Simulation summary

## (010) TaW₂Mo surface (No. 44), slab thickness = 4.5 Å
optB86b-vdW results
work function φ: 4.69 eV

## (100) Sc₅SnTe₅ surface (No. 12), slab thickness = 18.4 Å
hybrid DFT (HSE06) results
work function φ: 3.72 eV

## CuO₂Br, thin (11-20)-oriented layer, ≈9-Å-thick layer with the outermost Cu substituted by Ag, indices in the ordered crystal's lattice basis
hybrid DFT (HSE06) results
work function φ: 5.81 eV

## (11-20) WC-type ZrSe surface, slab thickness = 10.6 Å
MS-PBEl results
work function φ: 3.22 eV

## Hf2ZrN2 (R3m), (11-20) surface, 11.2 Å film
DFT (r2SCAN) results
work function φ: 3.44 eV

## (0001) Mn₂Fe₄Ni surface (No. 166), slab thickness = 13.9 Å
DFT (r2SCAN) results
remark: doubtful
work function φ: 5.12 eV

## (010) V₁₁Cr surface (No. 65), slab thickness = 12.5 Å
DFT-PBEsol results
work function φ: 4.88 eV

## HfRhAl (Pnma), (010) surface, 8.5 Å film
hybrid DFT (HSE06) results
work function φ: 4.52 eV